First-principles data

ωB97M-V//PBE0-D3(BJ) run on gaseous Cu(OMe) finished: ground-state spin multiplicity (2S+1) = 1
RPBE//rev-vdW-DF2 run on surface reaction CH2C(C)CH2(ads) + O(ads) → CH2C(C)CH(ads) + OH(ads) on Mo(111) (remark: not checked against measurements) finished: ΔrE for separately adsorbed species = 0.13 eV
HSE06-D3(BJ)//r²SCAN+rVV10 run on otherwise clean Si(001)-2×1, strained by −3.0% in its plane, reaction H* + H* → H2(g) (recombinative desorption) at neighbouring atoms of two dimers in one row (Si-H and Si-H), 2.22 nm² cell (remark: not checked against measurements; a state with two lone dangling bonds may have a lower, spin-polarized form) finished: reaction energy with products at infinite separation = 1.72 eV, ΔEr to the adsorbed product state, prior to desorption = 1.61 eV, desorption energy of the gaseous product = 0.11 eV
rev-vdW-DF2 run on CH2CHCC on Ru(10-15) (remark: this method missed its lab check) finished: ΔE_form (ref. CH4(g) and H2(g)) = 2.87 eV
ωB97M-V//r²SCAN+rVV10 run on methylated amorphous SiO2 (a model of SiOCH), with 2.8 Si-CH3 and 1.4 OH per nm², AsH3 adsorbed, 1.45 nm² cell (remark: not checked against measurements; one patch of a glass that a learned potential made; the slab may have a lower form) finished: molecular E_ads, negative for exothermic adsorption = -0.39 eV
non-spin-polarized r²SCAN+rVV10//rev-vdW-DF2 in VASP run on the reaction AlH(CH3)2* → AlH(CH3)* + CH3* on RuAl(100) (remark: the same calculation in rev-vdW-DF2 missed its lab check; these minima needn't be the lowest) finished: forward energy barrier measured from the nearest reactant-side minimum along the reaction path = 0.809 eV, reverse activation energy relative to the adjacent product-side local minimum = -0.016 eV
RPBE on r²SCAN geometries run on TiN (Fm-3m, no. 225), silicon diffusion by exchange with a vacancy, on N's site, paired with a vacancy of N, rich limits set by the pure elements or spontaneous vacancies, ignoring other compounds (remark: the same calculation in r2SCAN missed its lab check; diffusion in real samples may be far faster) finished: diffusion activation energy at the equilibrium vacancy concentration under Ti-rich conditions = 2.33 eV, diffusion activation energy at the equilibrium vacancy concentration under N-rich conditions = 4.09 eV
transition-state theory on rev-vdW-DF2//r²SCAN+rVV10 run on OH-terminated amorphous TiO2 (4.1 OH nm⁻²), reaction O-H* + Ru(EtCp)2 → O-Ru(EtCp)* + EtCpH (Ru(EtCp)2 = bis(ethylcyclopentadienyl)ruthenium) at a full inhibitor layer of acetylacetone (enol) (bound by Hacac + OH* → C5H7O2* + H2O; 2.0 per nm²), less one molecule per cell,, 1.46 nm² cell, gas at 10 Pa (remark: not checked against measurements; one patch of a glass that a learned potential made; with estimated vibrations) finished: log10 of net reaction events per site per second at 150 °C, disregarding competing reactions = -20.0, log10 of net reaction events per site per second at 250 °C, disregarding competing reactions = -16.5, log10 of net reaction events per site per second at 350 °C, disregarding competing reactions = -14.1